First-principles data

Within r2SCAN, LaMoN<sub>3</sub> (Pmc2<sub>1</sub>) (+1.6% uniaxial deformation along [010]) is found to have a lowest q = 0 optical phonon frequency ν<sub>opt</sub> (minus sign if imaginary) of 61.39 cm-1, a relative permittivity ε<sub>r</sub> (electronic contribution, averaged over directions) of 10.39 and a zero-frequency electronic refractive index (directional average) of 3.224.
L10 AuCu (P4/mmm) (-2.4% uniaxial strain along [001], other dimensions held) was studied in HSE06, where its lowest q = 0 optical phonon frequency ν<sub>opt</sub> (minus sign if imaginary) equals 141.9 cm-1.
Within PBEsol, CaRh2Zn2B (P4/mmm) is found to have a lowest q = 0 optical phonon frequency ν<sub>opt</sub> (minus sign if imaginary) of 102.7 cm-1, a basal-plane resistivity due to electron-phonon scattering at 300 K of 23.03 μΩ cm, a c-axis electron-phonon resistivity at 300 K of 21.66 μΩ cm, an electron-phonon coupling constant λ of 0.367 and a mean free path l<sub>e</sub> of conduction electrons at 300 K of 7.892 nm.
Within PBEsol, TaVCu6Zn4 (I4/mmm) (at 20 GPa) is found to have a lowest q = 0 optical phonon frequency ν<sub>opt</sub> (minus sign if imaginary) of 103.0 cm-1.
Within HSE06, awaruite (Ni<sub>3</sub>Fe) is found to have a lowest q = 0 optical phonon frequency ν<sub>opt</sub> (minus sign if imaginary) of 213.0 cm-1.
Within r2SCAN, Mg<sub>3</sub>Cd<sub>3</sub>Se<sub>2</sub>Te<sub>4</sub> (P3m1) ((0001)-plane biaxial strain: -1%) is found to have a lowest q = 0 optical phonon frequency ν<sub>opt</sub> (minus sign if imaginary) of 20.35 cm-1, a relative permittivity ε<sub>r</sub> (electronic contribution, averaged over directions) of 5.851 and a zero-frequency electronic refractive index (directional average) of 2.419.
CaCuAl<sub>4</sub>Ge<sub>2</sub> (R-3m) was studied in PET-OMat-S (machine-learned potential), where its lowest q = 0 optical phonon frequency ν<sub>opt</sub> (minus sign if imaginary) equals 71.05 cm-1.
Within HSE06, Na<sub>3</sub>Ag<sub>3</sub>Sb<sub>2</sub> (R-3m) (+2% uniaxial deformation along [0001]) is found to have a lowest q = 0 optical phonon frequency ν<sub>opt</sub> (minus sign if imaginary) of 39.51 cm-1.
Within PET-OMAD-S (machine-learned potential), AgLu<sub>2</sub>AsSe<sub>2</sub> (I-4m2) (at the lattice parameters of AgIn<sub>2</sub>AsSe<sub>2</sub>) is found to have a lowest q = 0 optical phonon frequency ν<sub>opt</sub> (minus sign if imaginary) of -45.90 cm-1.
Ba<sub>2</sub>LaTaO<sub>6</sub> (R-3) (under biaxial strain of +2.4% in the (10-10) plane, other dimensions fixed) was studied in r2SCAN, where its lowest q = 0 optical phonon frequency ν<sub>opt</sub> (minus sign if imaginary) equals 31.40 cm-1.
ZrTiNi2Ge4 (P4mm) (at 10 GPa) was studied in r2SCAN, where its lowest q = 0 optical phonon frequency ν<sub>opt</sub> (minus sign if imaginary) equals 108.5 cm-1.
Within PBEsol, LiAgP<sub>2</sub> (C2/m) is found to have a lowest q = 0 optical phonon frequency ν<sub>opt</sub> (minus sign if imaginary) of 68.48 cm-1.
Within r2SCAN, MgSnS<sub>2</sub> (R-3m) (at 2 GPa) is found to have a lowest q = 0 optical phonon frequency ν<sub>opt</sub> (minus sign if imaginary) of 58.59 cm-1.
Within HSE06, PbMgZn<sub>2</sub>Se<sub>2</sub>Te<sub>2</sub> (Cm) is found to have a lowest q = 0 optical phonon frequency ν<sub>opt</sub> (minus sign if imaginary) of 41.10 cm-1.
In5As4Sb (I-4m2) (+1.6% uniaxial strain along [001]) was studied in SOGGA, where its lowest q = 0 optical phonon frequency ν<sub>opt</sub> (minus sign if imaginary) equals 33.93 cm-1.
Within PBEsol, SnGeSeTe (P4mm) (at 1.5 GPa) is found to have a lowest q = 0 optical phonon frequency ν<sub>opt</sub> (minus sign if imaginary) of 37.40 cm-1.
NaCuHgSnSe4 (I-4) (-1.2% biaxial strain in the (110) plane) was studied in SevenNet-0 (machine-learned potential), where its lowest q = 0 optical phonon frequency ν<sub>opt</sub> (minus sign if imaginary) equals 26.08 cm-1.
MgNiCuZn (F-43m) (at 5 GPa) was studied in HSE06, where its lowest q = 0 optical phonon frequency ν<sub>opt</sub> (minus sign if imaginary) equals 144.8 cm-1.
wurtzite ZnO (+0.5% uniaxial deformation along [1-100]) was studied in HISS, where its lowest q = 0 optical phonon frequency ν<sub>opt</sub> (minus sign if imaginary) equals 103.7 cm-1.
Within r2SCAN+D3(BJ)-ATM, CsKRb<sub>2</sub>Mg<sub>4</sub>P<sub>4</sub> (I4mm) is found to have a lowest q = 0 optical phonon frequency ν<sub>opt</sub> (minus sign if imaginary) of 65.96 cm-1, a relative permittivity ε<sub>r</sub> (electronic contribution, averaged over directions) of 5.544, a zero-frequency electronic refractive index (directional average) of 2.354 and a birefringence n<sub>∥</sub> − n<sub>⊥</sub> relative to the optic axis of -0.190.
GaAlB<sub>2</sub>N<sub>4</sub> (R3m) ((0001)-plane biaxial strain: -1%) was studied in PBEsol, where its lowest q = 0 optical phonon frequency ν<sub>opt</sub> (minus sign if imaginary) equals 118.0 cm-1, its directionally averaged lattice thermal conductivity κ<sub>L</sub> at 300 K equals 43.26 W/(m·K), its in-plane (⊥ c) lattice thermal conductivity at 300 K equals 53.31 W/(m·K) and its direction-averaged lattice contribution to the thermal conductivity at 300 K with every element isotopically pure equals 45.35 W/(m·K).
B<sub>3</sub>N<sub>2</sub>As (R32) was studied in rev-vdW-DF2, where its lowest q = 0 optical phonon frequency ν<sub>opt</sub> (minus sign if imaginary) equals 20.51 cm-1.
Within r2SCAN, BePbGe<sub>2</sub>P<sub>4</sub> (I-4) is found to have a lowest q = 0 optical phonon frequency ν<sub>opt</sub> (minus sign if imaginary) of 54.44 cm-1.
Cd<sub>2</sub>Fe<sub>3</sub>Si (R-3m) ((0001)-plane biaxial strain: +1.6%) was studied in SevenNet-0 (machine-learned potential), where its lowest q = 0 optical phonon frequency ν<sub>opt</sub> (minus sign if imaginary) equals 86.72 cm-1.